AgAu (P4/mmm), (1,1) superlattice by PW91 -> calculated band gap 0.00 eV
LaLuY$_2$O$_6$ (P3m1), (2,2) superlattice by GGA-PBE -> energy of formation -3.50 eV/atom
ScGe$_2$SbS$_5$, two-dimensional crystal by GGA-PBEsol (remark: doubtful: it includes the strain energy of another functional's geometry) -> energy of formation -0.72 eV/atom
Ti2AlC MAX phase (P63/mmc) by GGA-PBE -> density of states within about 0.4 eV of the Fermi level 0.406 states/eV per atom
Pb$_2$HfTiN$_4$ (Cm), (1,1) superlattice by GGA-PBEsol -> transverse speed of sound in a polycrystal 2.027 km/s, elastic Debye temperature 264.5 K
B2 TaMo, (1,1) superlattice by GGA-PBE -> volume 16.9 Å³/atom
In3GaTeSeS2 (P3m1), 1 + 1 superlattice by PET-OMat-S+D3(BJ) (machine-learned potential) -> bulk modulus 29 GPa
FePdNiPt (P4/mmm), 1 + 1 superlattice by LDA -> density of states within about 0.4 eV of the Fermi level 1.121 states/eV per atom, spin polarisation near the Fermi level -53.44 %, largest spin moment on one atom 2.981 μB
Pt by GGA-PBE -> Drude plasma energy (mean over directions) 8.475 eV, resistivity times mean free path, ρλ (mean over directions) 3.599 10⁻¹⁶ Ω m²; vs measured: plasma energy = 6.6 eV (300 K, infrared Drude fit)
TaWN (P3m1), 3 + 3 superlattice by PET-OMat-S (machine-learned potential) -> energy of formation -0.44 eV/atom
HfTiSi$_2$C$_4$ (P3m1), (1,1) superlattice by GGA-PBEsol -> energy of formation -0.02 eV/atom
dhcp Al (P6$_3$/mmc) by r²SCAN -> density of states within about 0.4 eV of the Fermi level 0.374 states/eV per atom